DFT results

crystal; space group; system; method; In solution enthalpy [eV]; In solution enthalpy at saturation [eV]; misfit volume of In [Å³]
Fe2MnGe3; Cmmm, #65; In at infinite dilution; r2SCAN meta-GGA; 0.20; 0.20; 6.9
CuY2Ge3; Fmmm, #69; In at infinite dilution; r2SCAN meta-GGA; 0.67; 0.69; 10.8
orthorhombic Y3Ge5; -; In at infinite dilution; r2SCAN meta-GGA; 0.52; 0.54; 7.3
Ni2Co7; P-31m, #162; In at infinite dilution; r2SCAN meta-GGA; 0.78; 1.14; 8.8
ZrTi5C3; C2/m; dilute In solute; r2SCAN meta-GGA; 2.39; 3.58; 4.4
Co6Ge2Si; Amm2; dilute In solute; r2SCAN meta-GGA; 1.09; 1.09; 7.9